Calculated properties

Q: What does DFT-LDA give for Zr2Au2AlGa in P-4m2?
A: The electron band mass is 0.35 m_0.

Q: What does r²SCAN+D3(BJ) give for Zr$_{2}$SSe$_{3}$ in Pmn2$_{1}$?
A: The electron band mass is 0.64 m_0.

Task: estimate the HSE03 result for K$_{2}$Na$_{2}$HgAs$_{2}$ in R-3m.
Answer: electron band mass 0.24 m_0

Task: estimate the GGA-PBEsol result for K5RbAu2Br4 in C2 (remark: doubtful).
Answer: electron band mass 0.77 m_0

Task: estimate the r²SCAN+D3(BJ)-ATM result for BiNO$_{4}$ in Aem2.
Answer: electron band mass 0.88 m_0

Task: estimate the GGA-PBEsol result for TlIn$_{3}$Sc$_{4}$O$_{8}$ in Pm.
Answer: electron band mass 0.48 m_0

Task: estimate the mBEEF result for Sr$_{2}$GeNAs in P2$_{1}$/m.
Answer: electron band mass 0.25 m_0

Q: What does r²SCAN give for CaZrAsPO$_{8}$ in Cm?
A: The electron band mass is 1.23 m_0.

Q: What does GGA-PBEsol give for BaSrSn3O8 in Cm?
A: The electron band mass is 0.36 m_0.

Task: estimate the GGA-PBEsol result for Al$_{7}$P$_{4}$As$_{3}$ in R3.
Answer: electron band mass 0.31 m_0

Task: estimate the r²SCAN+D3(BJ) result for CuAsSe$_{2}$ in Pna2$_{1}$.
Answer: electron band mass 0.66 m_0

Task: estimate the DFT-LDA result for a sheet of GeBiSbTe4 in C2/m (layer number N = 1).
Answer: electron band mass 0.09 m_0

Q: What does HISS give for Hf$_{2}$PtS$_{3}$Se$_{3}$ in Cm?
A: The electron band mass is 0.52 m_0.

Task: estimate the HISS result for a two-dimensional structure of La$_{2}$GeI$_{2}$ in R-3m (1 ML).
Answer: electron band mass 0.27 m_0

Q: What does r²SCAN give for Sb$_{2}$Ga$_{2}$O$_{4}$SeS in I4mm?
A: The electron band mass is 0.33 m_0.

Q: What does DFT-LDA give for Hg$_{2}$Zn$_{3}$S$_{4}$Se in I-4m2?
A: The electron band mass is 0.07 m_0.

Q: What does WC give for ZrSe$_{2}$ in Pca2$_{1}$?
A: The electron band mass is 1.27 m_0.

Q: What does vdW-DF-C09 give for Sr$_{2}$HfPbO$_{6}$ in P2$_{1}$/c?
A: The electron band mass is 0.49 m_0.

Task: estimate the LDA (VWN) result for AgIBr$_{2}$ in C2/m (remark: doubtful: the gap is so narrow that the bands may be inverted).
Answer: electron band mass 0.40 m_0

Task: estimate the r²SCAN+D4 result for Mg$_{2}$InPN$_{4}$ in Pmn2$_{1}$.
Answer: electron band mass 0.30 m_0

Q: What does r²SCAN+rVV10 give for a two-dimensional structure of WO$_{2}$Cl$_{2}$ in Cc (3-layer-thick film)?
A: The electron band mass is 0.51 m_0.

Q: What does GGA-PBEsol give for In$_{2}$Al$_{3}$GaN$_{6}$ in Pm?
A: The electron band mass is 0.19 m_0.

Q: What does GGA-PBEsol give for In$_{2}$TaNbO$_{8}$ in P2?
A: The electron band mass is 1.14 m_0.

Q: What does r²SCAN give for ScNbO4 in I41/a?
A: The electron band mass is 1.84 m_0.